DFT results

La4Ni4As2SbP (Imm2) by HSE06 hybrid DFT → formation energy from the elements -1.2 eV per atom
Ba1 La1 Na1 S3 (Cmcm, no. 63) by r2SCAN meta-GGA → formation energy from the elements -2.1 eV per atom
Be1 N2 O1 Pb3 (P4/mmm, no. 123) by HSE06 hybrid DFT → formation energy from the elements 0.1 eV per atom
Li2 Sr1 Te2 (P-3m1, no. 164) by r2SCAN meta-GGA → formation energy from the elements -1.5 eV per atom
Au1 Cs2 Sb1 (Cmcm, no. 63) by PET-OMat-S (machine-learned potential) → formation energy from the elements -0.5 eV per atom
Gd2Co2Si3Ge3 (C2) by DFT (PBEsol) → formation energy from the elements -0.7 eV per atom
Al2 Lu3 O2 Y3 (Fmmm, no. 69) by r2SCAN+rVV10 → formation energy from the elements -1.5 eV per atom
MoFe3Si2 (P4/mmm) by MS-B86bl → formation energy from the elements -0.3 eV per atom
Mo1 Si2 Ta3 (Fmm2, no. 42) by DFT-LDA (remark: doubtful: it includes the strain energy of another functional's geometry) → formation energy from the elements -0.5 eV per atom
Au2 In1 Sn3 (P-6m2, no. 187) by SOGGA → formation energy from the elements -0.1 eV per atom
TiPb2O6 (P-31m) by r2SCAN+rVV10 → formation energy from the elements -1.7 eV per atom
B1 N3 Zr4 (Pm-3m, no. 221) by r2SCAN meta-GGA → formation energy from the elements -1.7 eV per atom
Hf1 N1 Sc2 (Immm, no. 71) by HSE06 hybrid DFT → formation energy from the elements -1.0 eV per atom
Bi1 La1 Rb2 Se4 (P2/m, no. 10) by r2SCAN meta-GGA → formation energy from the elements -1.5 eV per atom
Ca1 Cu2 Ge1 S4 (I-42m, no. 121) by revTPSS (remark: doubtful: it includes the strain energy of another functional's geometry) → formation energy from the elements -0.7 eV per atom
Mo1 Nb1 Ti1 Zn1 (P4mm, no. 99) by PET-OMat-S (machine-learned potential) → formation energy from the elements -0.1 eV per atom
Ni2 Re1 Ti3 (P4/mmm, no. 123) by r2SCAN+rVV10 → formation energy from the elements -0.4 eV per atom
O6 Sc2 Sr3 (I4/mmm, no. 139) by optPBE-vdW → formation energy from the elements -3.4 eV per atom
Br4 Li1 Ni1 (I-4, no. 82) by DFT (PBEsol) (remark: not the ground state) → formation energy from the elements -0.7 eV per atom
Be1 H2 (I-42d, no. 122) by LAK (remark: doubtful: it includes the strain energy of another functional's geometry) → formation energy from the elements -0.1 eV per atom; vs experiment: Be1 H2 (phase not stated): formation enthalpy = -4.6 kcal/mol (298.15 K)
TiMo2N (P4/nmm) by SCAN → formation energy from the elements -0.9 eV per atom
Ag2 Ga2 La1 (I4/mmm, no. 139) by HSE06 hybrid DFT → formation energy from the elements -0.5 eV per atom
ordered PbS<sub>0.25</sub>Se<sub>0.75</sub> (Pmmm, no. 47) by SCAN+rVV10 (remark: doubtful: it includes the strain energy of another functional's geometry) → formation energy from the elements -0.6 eV per atom
S1 Se5 V1 Zr2 (Cm, no. 8) by rVV10 → formation energy from the elements -1.1 eV per atom
ordered Mg<sub>0.5</sub>Zn<sub>0.5</sub>Se (R3m, no. 160) by PBEsol+D3 (remark: doubtful: it includes the strain energy of another functional's geometry) → formation energy from the elements -0.9 eV per atom
Al1 C2 In1 La6 (Fm-3m, no. 225) by AM05 → formation energy from the elements -0.2 eV per atom
Au1 Sn1 Zr6 (Pm-3, no. 200) by SG4 → formation energy from the elements -0.4 eV per atom
C2 V2 Zr1 (R-3m, no. 166) by DFT (PBEsol) → formation energy from the elements -0.6 eV per atom
Ga1 Ti3 Zn2 (P-3m1, no. 164) by r2SCAN meta-GGA → formation energy from the elements -0.3 eV per atom
Mg1 O2 (Cmcm, no. 63) by HSE06 hybrid DFT → formation energy from the elements -1.5 eV per atom; vs experiment: Mg1 O2 (Pa-3): formation enthalpy = -148.9 kcal/mol (298 K)
Ag4 S5 Se3 Si2 Zn2 (P1, no. 1) by r2SCAN meta-GGA → formation energy from the elements -0.6 eV per atom
Ir4 Pd1 Pt3 (I4/mmm, no. 139) by DFT-LDA (remark: doubtful: it includes the strain energy of another functional's geometry) → formation energy from the elements 0.1 eV per atom